DFT results

Q: What does ωB97M-V//ωB97X-D3(BJ) give for the gas-phase dissociation NbF5(OMe2)⁺ (in loosely held pieces) → NbF4(OMe2) + F⁺ (remark: not checked against measurements)?
A: The 0 K dissociation energy is 12.35 eV.

Task: estimate the ωB97M-V//ωB97X-D3(BJ) result for the gas-phase dissociation GeMe3(NiPr2)⁺ → GeMe3 + NiPr2⁺ (rearranged) (remark: not checked against measurements).
Answer: 0 K dissociation energy 0.77 eV